1. tantalum disilicide (space group P6₂22, no. 180), Ga substituting for Si at the (0001) stacking fault, fault vector 1/6[21̄1̄0]: r2SCAN (remark: not checked against measurements) E_seg at the site nearest the fault plane, negative for binding 0.036 eV, change in fault energy per 1% of sites, estimated for a dilute random solid solution 5.2 mJ/m²
2. Rh₂Al₉ (space group P2₁/c, no. 14), crystal structure from r²SCAN, cell edges a, b, c in order of increasing length: LAK + Boltzmann transport with a constant mean free path (remark: the same calculation in r2SCAN missed its lab check) orientationally averaged weak-field ordinary Hall coefficient at 295 K 4.81 ×10⁻¹⁰ m³/C
3. TiI4 adsorbed on Si-terminated C54-TiSi2(111) precovered with 10.3 Cl per nm², 1.36 nm² cell: RPBE//rev-vdW-DF2 (remark: the same calculation in rev-vdW-DF2 missed its lab check on clean surfaces; the surface itself rearranges; the layer rearranges into a lower form than its reference; it may split as it lands; an adsorbed state may be short-lived; the layer has a lower arrangement that the search missed; may include a further rebuilding of the surface; it binds differently on the clean surface) change in adsorbate binding energy from the clean surface (positive = weakened, negative = strengthened) 0.16 eV
4. wurtzite GaN with La on 33.3% of the cation sites, (0001) film at +1% biaxial strain, one quasi-random Ga32La16N48 cell: r2SCAN+rVV10 volume/cation 28.43 Å3, ratio of the c to the a lattice parameter 1.577, mean dimensionless internal parameter, u 0.3850, average in-plane stress (positive = tensile, negative = compressive) 1.8 GPa
5. amorphous SiO₂ with 4.1 Si-CH₃ groups/nm², Al atom (bonded to O and 2 C, and to O of the surface) of intact adsorbed AlMe2(OiPr), adsorption density 0.69 nm⁻²: HSE06 ΔSCF on r2SCAN+rVV10 geometries (remark: its lab check passed, but had no case like this; one small patch, and a learned potential made the glass; its calibration, in a metal, may not carry over) Al 2p3/2 XPS binding energy referred to the vacuum level of the surface before adsorption and calibrated to a single measured peak 78.48 eV
6. Cr adatom on a free-standing 1H-WSe₂ monolayer with two neighbouring V_Se2 column vacancies, top and bottom Se missing in each: r2SCAN+rVV10 (remark: not checked against measurements; assumes that the spin changes freely; leaving the opening costs more) cross-layer diffusion barrier starting at the landing site 1.29 eV
7. nickel (space group Fm3̄m, no. 225), Cd impurity on the (111) surface, unreconstructed Ni(557), A steps ({100} microfacets), 12.0 Å wide terraces, 1 Cd atom per 7.3 Å of step edge, with respect to Cd replacing a first-layer Ni atom in the middle of the terrace: PBEsol (remark: not checked against measurements) site energy E_site of an impurity substituting for a host Ni atom in the step-edge row -0.34 eV, substitutional site energy at a surface-layer Ni position at the step bottom 0.39 eV, site energy as a step-attached adatom (extra Ni atom referenced to the bulk) -0.36 eV, site energy as a terrace adatom (extra Ni atom referenced to the bulk) 0.26 eV
8. bare NiAl(110) surface, F atom (bonded to Al of the surface) of reacted hexafluorobutadiene (split into 2 × F (on Al) and C4F4 (on Al and Ni)), adsorption density 1.08 nm⁻²: r2SCAN+rVV10 (remark: other products may be lower) length of the F-Al bond to the substrate 1.68 Å, vertical position with respect to the top non-H surface atom prior to adsorption 1.9 Å
9. gas-phase reaction PtF2 → PtF + F: ωB97M(2)//PBE0-D3(BJ) (remark: not checked against measurements; spin-orbit coupling is treated only roughly) reaction enthalpy ΔrH at T = 298 K 423.5 kJ mol⁻¹
10. CH₃CH₂I* dissociation to CH₃CHI* + H* at the (111) surface of copper: RPBE//rev-vdW-DF2 (remark: not checked against measurements) reaction energy with each species adsorbed separately 0.98 eV
11. H-terminated Si(001)-(2×1) except at the reaction site, reaction PH3(g) → PH2* + H* (dissociative adsorption) at the two atoms of one dimer (bare Si and bare Si), 2.36 nm² surface cell: HSE06-D3(BJ)//r2SCAN+rVV10 with a ωB97M-V cluster correction (remark: r2SCAN+rVV10 missed its lab check on barriers) activation energy from the adsorbed state 0.87 eV, transition state energy with respect to the isolated reactants -0.23 eV, activation energy of the reverse reaction 2.31 eV
12. cubic diamond (carbon), La on a lattice site (LaC), -1 charge state, excluding phonon scattering by free carriers: r2SCAN + T-matrix and Boltzmann transport (remark: this method missed its lab check on dopants that give free carriers) critical defect concentration for a 10% drop in κL at 300 K 1.3e+18 per cm³, critical defect concentration for a 50% drop in κL at 300 K 1.4e+19 per cm³
13. free-standing HfO₂ slab (parent phase: cubic Fm-3m, orientation: (110), cation layers: 8), adsorbate density 3 H₂O/36 Å² on each face: r2SCAN+rVV10 (remark: not checked against measurements; the film left that phase as it relaxed, and what it became depends on the search) excess stress per surface in the direction of the 5.04 Å cell edge (positive values tensile) -1.93 N/m, excess stress per surface transverse to the 5.04 Å cell edge (positive values tensile) -5.33 N/m, excess shear stress abs(σ12) per slab surface (axis 1 along the 5.04 Å lattice vector) 0.10 N/m
14. NH₃* + F* -> NH₂* + HF* step on the Si-terminated tetragonal MoSi₂(112) slab: harmonic transition-state theory on optB88-vdW//rev-vdW-DF2 (remark: the same calculation in rev-vdW-DF2 missed its lab check on barriers) log10(kf/s⁻¹) at 200 °C, per site at unit coverages 0.9, log10(kf/s⁻¹) at 300 °C, per site at unit coverages 3.1, log10(kf/s⁻¹) at 400 °C, per site at unit coverages 4.4
15. SiFCH₃* dissociation to CH₃* + SiF* on NbSi₂(101̄2)-Si: RPBE//rev-vdW-DF2 (remark: not checked against measurements) reaction energy with each species adsorbed separately -0.34 eV
16. MoO₂(NH₂)* dissociation to MoO(NH₂)* and O* on the Mo/N termination of β-Mo₂N(001): optB88-vdW//rev-vdW-DF2 (remark: this method puts whole depositions too far uphill) reaction energy with each species adsorbed separately 0.33 eV
17. anatase TiO₂ supercell of 16 formula units with 1 Ti replaced by Ca and 1 O vacancy, lowest arrangement found, stress-free, space group Pm, the ideal anatase cell's axes a ≤ b, single domain at 0 K and fixed strain: LDA (remark: the same calculation in r2SCAN+rVV10 missed its lab check; functionals give different space groups; the cell is polar, so this may be a frozen ferroelectric's response) isotropic average of the static dielectric tensor 65.9, static relative permittivity along the a axis 44.8, εb(0) 129, zero-frequency relative permittivity for E ∥ c 23.8
18. an isolated pair of neutral B and Re atoms, lowest electronic state found, relative to the separate atoms: scalar-relativistic Hartree-Fock (remark: not checked against measurements) interaction energy ΔE_int at 0.5 Å 587.4 eV, interaction energy ΔE_int at 0.6 Å 330.9 eV
19. bare Co(0001) surface, C atom (in C6H5S; bonded to H and 2 C, and to Co of the surface; C-C 1.43 to 1.44 Å, C-surface Co 2.04 Å; one of 2 alike) of reacted PhSH (split into C6H5S (on Co) and H (on Co)), adsorption density 1.19 nm⁻²: r2SCAN ΔSCF on r2SCAN+rVV10 geometries (remark: not checked against measurements; other products may be lower) core-level C 1s binding-energy shift (relative to C bonded to H and 2 C in gaseous PhSH, 1.39 and 1.39 Å from its heavy neighbours, after adding the adsorbate-free surface's work function) -1.05 eV, initial-state part of the C 1s shift (relative to C bonded to H and 2 C in gaseous PhSH, 1.39 and 1.39 Å from its heavy neighbours, after adding the adsorbate-free surface's work function) 1.82 eV, final-state (screening) part of the C 1s shift (relative to C bonded to H and 2 C in gaseous PhSH, 1.39 and 1.39 Å from its heavy neighbours, after adding the adsorbate-free surface's work function) -2.87 eV
20. gaseous CH3CHSH: ωB97M-V//ωB97X-D3(BJ) ground-state multiplicity 2
21. intact Hf–O bond near the amorphous HfO₂/amorphous InGa₃Zn₂O₈ interface, 3.0 Å into the amorphous HfO2 from interface 1, total charge 0, reaction: Hf-O + H2O → Hf-OH + H-O: r2SCAN (remark: one path at one site in one model; a route with other bond changes is lower; may include a change elsewhere in the stack; not checked against measurements) transition-state energy relative to the isolated neutral site and gas-phase H₂O 1.17 eV
22. gaseous IBr, name: iodine monobromide: CCSD(T)//ωB97X-D3(BJ) (remark: not checked against measurements) vertical ionization energy 9.68 eV, adiabatic ionization potential 9.69 eV, adiabatic electron affinity EA_ad 2.48 eV
23. polar orthorhombic (Pca21) Hf0.5Zr0.5O2 with Ca on 6.25% of the cation sites and compensating vacancies on 3.12% of the O sites, (001) film at -2% biaxial strain, one quasi-random Hf15Zr15Ca2O62 cell: r2SCAN+rVV10 effective coordination of Ca atoms 5.8, average bond length lav of Ca 2.289 Å, effective coordination of Hf atoms 6.6, average bond length lav of Hf 2.110 Å, effective coordination of Zr atoms 6.6, average bond length lav of Zr 2.125 Å
24. bare Ru(0001) surface, surface Ru atom (bonded to 9 Ru, and to C and Ga of the adsorbate; 0.1 Å above the adsorbate-free surface's top heavy atom; one of 3 alike) beside intact adsorbed GaMe3, adsorption density 0.99 nm⁻²: PBEsol ΔSCF on r2SCAN+rVV10 geometries (remark: its lab check passed, but had no case like this; at best metastable, as a reacted form is lower) ruthenium 3d5/2 electron binding energy below the Fermi level after calibration against a single experimental peak 279.74 eV, ruthenium 3d5/2 core-electron binding energy shift (ΔCEBE) from the same level in the substrate -0.25 eV
25. cyclo[CH(SiCl)CHCHCHCH] adsorbate on the Si-terminated IrSi(011) facet (axes b < a < c): optB88-vdW//rev-vdW-DF2 (remark: the same calculation in rev-vdW-DF2 missed its lab check) formation energy with HCl(g), SiH₄(g), CH₄(g) and H₂(g) as reference species 2.86 eV
26. B3-type AlN with Sc at 12.5% cation-site occupancy, stress-free, Al₄₂Sc₆N₄₈ SQS supercell, one configuration: r2SCAN a 4.433 Å
27. wurtzite gallium(III) nitride, defect pair of Ga-site Si and an interstitial F atom (Si_Ga–Fᵢ), ground-state structure at each charge state q: r2SCAN (remark: not checked against measurements) minimum principal component of the elastic dipole tensor for q = 0 (positive = expansive) 1.8 eV, middle principal value of the elastic dipole tensor Pij at q = 0 (positive = expands the crystal) 3.3 eV, elastic dipole tensor, max. principal value (q = 0, > 0 for expansion) 3.7 eV
28. HfZrO4 (space group Pc), Pt on Hf's site, net spin 1 μB at charge -1 and 0 μB at charge -2, in a metastable form at charge -2: HSE06 (remark: such values missed their lab check) Franck–Condon energy EFC in final charge state -1, from the ground-state geometry of initial charge state -2 1.39 eV, Franck–Condon energy EFC in final charge state -2, from the ground-state geometry of initial charge state -1 1.48 eV
29. cuprite (dicopper oxide), Cu-site Ca (CaCu): r2SCAN closest calcium–oxygen distance, charge state +1 2.21 Å, calcium displacement from the lattice site in the +1 charge state 1.01 Å
30. the gas-phase dissociative ionization e⁻ + BH(PH3) → B(PH3)⁺ + H + 2 e⁻: r2SCAN-D4//ωB97X-D3(BJ) (remark: not checked against measurements) Eth (thermochemical, 0 K) 11.32 eV
31. niobium subnitride (space group P3̄1m, no. 162), vacancy-mediated migration of Mo, substitutional on the Nb site, paired with V_Nb: r2SCAN Bader atomic charge of molybdenum in the transition-state configuration 0.36 e, magnetic moment of Mo at the transition state 0.45 Bohr magnetons, relaxation volume at the saddle point -2.5 Å3, shortest Mo–N separation in the transition-state geometry 2.02 Å, shortest Mo–Nb separation in the transition-state geometry 2.52 Å
32. wurtzite AlN with Mg on 4.17% of the cation sites and Zr on 4.17% of the cation sites, stress-free, one quasi-random Al44Mg2Zr2N48 cell: HSE06 (remark: this method missed its lab check) calculated bandgap (counting any defect levels) 5.04 eV